DFT results

Task: estimate the transition-state theory on r²SCAN+rVV10 (no better than guessing on published processes) result for the initial uptake of (cyclopentadienyl)tris(dimethylamido)hafnium after the inhibitor 3-hexyne (100 Pa; a layer with a one-molecule gap in each cell wherever it stays) on Ru(0001) (clean) vs. a-HfO2 (6.7 OH nm⁻²) (precursor at 10 Pa) (remark: this method missed its lab check on sticking probabilities; first steps on ideal surfaces, not a film's selectivity; one patch of a glass that a learned potential made; this approach missed its lab check on selectivity; uptake on Ru(0001) is rough).
Answer: log10 uptake rate on Ru(0001) minus log10 uptake rate on HfO2 at 150 °C -12.4, log10 uptake rate on Ru(0001) minus log10 uptake rate on HfO2 at 250 °C -12.1 and log10 uptake rate on Ru(0001) minus log10 uptake rate on HfO2 at 350 °C -11.9